{"formula": "LiAgCl2", "sg": "P4/mmm", "xc": "MACE-MPA-0+D3(BJ) (machine-learned potential)", "bulk modulus B0 [GPa]": 40}
{"formula": "Sc2AlN3", "sg": "I-4m2", "xc": "PBEsol", "calculated VBM–CBM gap [eV]": 2.01}
{"formula": "InSe", "sg": "Pnnm", "xc": "PBEsol", "average volume per atom [Å³ per atom]": 25.5}
{"formula": "NiSi2", "sg": "Fm-3m", "case": "+1.8% shear strain between [001] and [110]", "xc": "LDA", "calculated VBM–CBM gap [eV]": 0.00}